DFT results

When Mg2InSc3Cu6 in Immm is calculated with PET-OMat-S (machine-learned potential), the shear modulus (Hill average) is 37.36 GPa, the Young's modulus (Hill average) is 97.49 GPa, the highest zone-centre vibration of the computed cell is 275.1 cm⁻¹, the energy of mixing from MgScCu2 and InScCu2 in the Fm-3m structure is -2.342 meV/atom, the Poisson's ratio (Hill average) is 0.304 and the longitudinal speed of sound in a polycrystal is 4.808 km/s.
When Ga2B2As3Sb in R3m is calculated with DFT (PBEsol), the shear modulus (Hill average) is 58.51 GPa, the Young's modulus (Hill average) is 143.4 GPa, the elastic constant C11 is 166.6 GPa, the elastic constant C12 is 45.78 GPa, the elastic constant C13 is 38.65 GPa and the elastic constant C33 is 206.2 GPa.
When Mo3N2 in R-3c is calculated with PET-OMat-S (machine-learned potential), the shear modulus (Hill average) is 129.3 GPa, the Young's modulus (Hill average) is 339.9 GPa, the elastic constant C11 is 468.8 GPa, the elastic constant C12 is 206.9 GPa, the elastic constant C13 is 235.5 GPa and the elastic constant C33 is 457.2 GPa.
In the lab, GaAs (F-43m) shows a shear modulus of 46.6 GPa and a Young's modulus of 116 GPa. We ran r2SCAN meta-GGA on WZ GaAs and found that its shear modulus (Hill average) is 46.81 GPa, its Young's modulus (Hill average) is 115.4 GPa, its elastic constant C11 is 140.1 GPa, its elastic constant C12 is 45.17 GPa and its elastic constant C13 is 27.88 GPa.
When SrO3 in Aea2 is calculated with SevenNet-0+D3(BJ) (machine-learned potential), the shear modulus (Hill average) is 15.93 GPa, the Young's modulus (Hill average) is 44.01 GPa, the Poisson's ratio (Hill average) is 0.382, the longitudinal speed of sound in a polycrystal is 4.621 km/s, the transverse speed of sound in a polycrystal is 2.022 km/s and the elastic Debye temperature is 279.1 K.
When GaAgTa in P4/nmm is calculated with PET-MAD-S 1.6 (machine-learned potential), the shear modulus (Hill average) is 32.97 GPa, the Young's modulus (Hill average) is 90.68 GPa, the elastic constant C11 is 149.8 GPa, the elastic constant C12 is 120.3 GPa, the elastic constant C13 is 94.96 GPa and the elastic constant C33 is 168.9 GPa.
When AgIn2AsTe2 in I-4m2 is calculated with PET-MAD-S 1.6 (machine-learned potential), the shear modulus (Hill average) is 15.80 GPa, the Young's modulus (Hill average) is 42.49 GPa, the elastic constant C11 is 70.84 GPa, the elastic constant C12 is 24.91 GPa, the elastic constant C13 is 39.00 GPa and the elastic constant C33 is 62.66 GPa.
We ran PET-OMAD-S (machine-learned potential) on AgAuRb2Te2 in C2/m and found that its shear modulus (Hill average) is 6.36 GPa, its Young's modulus (Hill average) is 16.37 GPa, its Poisson's ratio (Hill average) is 0.286, its longitudinal speed of sound in a polycrystal is 2.046 km/s, its transverse speed of sound in a polycrystal is 1.119 km/s and its elastic Debye temperature is 108.8 K.
We ran PET-OMAD-S+D3(BJ) (machine-learned potential) on ordered In0.5Ga0.5S in Cm (remark: doubtful: it relaxed to a cell whose proportions differ from the given one's by over 8%) and found that its shear modulus (Hill average) is 26.18 GPa, its Young's modulus (Hill average) is 66.84 GPa and its Poisson's ratio (Hill average) is 0.277.
When ZrRuCoGa in F-43m is calculated with PET-OMat-S (machine-learned potential), the shear modulus (Hill average) is 79.54 GPa, the Young's modulus (Hill average) is 207.8 GPa, the elastic constant C11 is 278.8 GPa, the elastic constant C12 is 129.0 GPa, the elastic constant C44 is 82.80 GPa and the Poisson's ratio (Hill average) is 0.306.
When AlScLi2O4 in I-42m is calculated with PET-OMAD-S (machine-learned potential), the shear modulus (Hill average) is 45.06 GPa, the Young's modulus (Hill average) is 116.1 GPa, the elastic constant C11 is 158.0 GPa, the elastic constant C12 is 97.56 GPa, the elastic constant C13 is 70.80 GPa and the elastic constant C33 is 88.74 GPa.
We ran PET-MAD-S 1.6 (machine-learned potential) on TlKH2I4 in I422 and found that its shear modulus (Hill average) is 6.17 GPa, its Young's modulus (Hill average) is 15.93 GPa, its elastic constant C11 is 24.96 GPa, its elastic constant C12 is 12.64 GPa, its elastic constant C13 is 7.84 GPa and its elastic constant C33 is 14.28 GPa.